At the r²SCAN level, cubic LiCa4P3N6 [Im-3m] (in the unit cell of LiCa4B3N6) shows a lowest optical phonon at the zone centre (negative if imaginary) of -680.4 cm⁻¹.
At the HSE06 level, SrO2 [Pa-3] shows a lowest optical phonon at the zone centre (negative if imaginary) of 86.79 cm⁻¹.
At the MACE-MPA-0 (machine-learned potential) level, orthorhombic La2NiSb [Amm2] (in the unit cell of Sc2NiSb) shows a lowest optical phonon at the zone centre (negative if imaginary) of 69.79 cm⁻¹.
According to PET-OMAD-S (machine-learned potential), tetragonal AgCu2AsTe4 [I-42m] (+0.8% isotropic strain within the (001) plane) has a lowest optical phonon at the zone centre (negative if imaginary) of 32.02 cm⁻¹.
According to r²SCAN, tetragonal Ga2Al3N5 [I4/mmm] (under 4 GPa pressure) (remark: doubtful: the result may have an error that comes from the set-up or the analysis) has a lowest optical phonon at the zone centre (negative if imaginary) of 139.8 cm⁻¹.
According to rVV10, orthorhombic As2OS2 [Cmc21] has a lowest optical phonon at the zone centre (negative if imaginary) of 50.09 cm⁻¹.
According to EAM (force field), cubic TaMo7 [Im-3m] has a lowest optical phonon at the zone centre (negative if imaginary) of 128.6 cm⁻¹.
At the PBEsol+D3 level, hexagonal boron tribromide (BBr3) [P63/m] shows a lowest optical phonon at the zone centre (negative if imaginary) of 36.85 cm⁻¹.
At the MACE-MPA-0 (machine-learned potential) level, orthorhombic Rh4GaAlSn2 [Pmmm] shows a lowest optical phonon at the zone centre (negative if imaginary) of 51.79 cm⁻¹.
At the rVV10 level, orthorhombic carbon disulfide (CS2) [Cmce] (under 6 GPa pressure) shows a lowest optical phonon at the zone centre (negative if imaginary) of 81.18 cm⁻¹.
At the PBEsol level, Zr3MnO [Pm-3m] shows a lowest optical phonon at the zone centre (negative if imaginary) of 130.0 cm⁻¹.
According to r²SCAN, monoclinic CaPb2TeO6 [C2/m] has a lowest optical phonon at the zone centre (negative if imaginary) of 12.11 cm⁻¹.
According to EAM (force field), orthorhombic WNi [Cmcm] has a lowest optical phonon at the zone centre (negative if imaginary) of 38.46 cm⁻¹.
According to N12, tetragonal LaYCdZn [P4mm] has a lowest optical phonon at the zone centre (negative if imaginary) of 90.85 cm⁻¹.
At the PET-OMAD-S (machine-learned potential) level, hexagonal molybdenum mononitride (MoN) [P63/mmc] (-2.4% isotropic strain within the (10-10) plane) shows a lowest optical phonon at the zone centre (negative if imaginary) of 125.0 cm⁻¹.
According to r²SCAN, monoclinic Sc4HfTiIr6 [C2/m] has a lowest optical phonon at the zone centre (negative if imaginary) of 59.23 cm⁻¹.
According to PET-MAD-S 1.6 (machine-learned potential), rock-salt titanium carbide [Fm-3m] (uniaxial [001] strain of +1.5%) has a lowest optical phonon at the zone centre (negative if imaginary) of 426.7 cm⁻¹.
According to MEAM (force field), Pt2Cu3 [R-3m] (-1.2% biaxial strain in the (0001) plane) has a lowest optical phonon at the zone centre (negative if imaginary) of 40.45 cm⁻¹.
At the PBEsol level, tetragonal AgCd2AlTe4 [I-42m] (+3% isotropic strain within the (001) plane) shows a lowest optical phonon at the zone centre (negative if imaginary) of 33.36 cm⁻¹.
At the HSE06 level, rhombohedral NaAgYInI6 [R3] (+2% isotropic strain within the (0001) plane) shows a lowest optical phonon at the zone centre (negative if imaginary) of 18.83 cm⁻¹.
According to MACE-MPA-0 (machine-learned potential), tetragonal YRe2Ga2C [P4/mmm] has a lowest optical phonon at the zone centre (negative if imaginary) of 50.63 cm⁻¹.
According to PBEsol, MoPt2-type WPt2 (+3% biaxial strain in (001), no Poisson relaxation) has a lowest optical phonon at the zone centre (negative if imaginary) of 93.78 cm⁻¹.
At the PBEsol level, hexagonal TiPdAl [P63/mmc] (+2% isotropic strain within the (0001) plane) shows a lowest optical phonon at the zone centre (negative if imaginary) of -35.52 cm⁻¹.
At the N12 level, cubic RhSn2 [Fm-3m] (+2% biaxial strain in (001), no Poisson relaxation) shows a lowest optical phonon at the zone centre (negative if imaginary) of 131.2 cm⁻¹.